DFT results

InGa₃As₂P₂ (space group Pmm2, orthorhombic) by N12 => ΔE_f -0.3 eV/atom
BaLaTi2C5 (space group P4/mmm) by LDA (remark: doubtful: it includes the strain energy of another functional's geometry) => ΔE_f 0.5 eV/atom
joséite-B (Bi₄Te₂S) by PET-OMat-S+D3(BJ) (machine-learned potential) => ΔE_f -0.2 eV/atom
NbRu₂Ni (space group P4/mmm, tetragonal) by RPA@r2SCAN => ΔE_f -0.2 eV/atom
CrIr₅ (space group P-62m, hexagonal) by PET-OMat-S (machine-learned potential) => ΔE_f -0.1 eV/atom
Rb₂I₃BrF₂ (space group Amm2, orthorhombic), ordered, space group Amm2, 0% unlike pairs by r2SCAN+SOC (remark: doubtful: it includes the strain energy of another functional's geometry) => ΔE_f -1.5 eV/atom
Pb₃ZnSeTe₃ (space group P3m1, trigonal) by r2SCAN => ΔE_f -0.4 eV/atom
Lu₂CN₂O₂ (space group P-3m1, trigonal) by r2SCAN => ΔE_f -2.4 eV/atom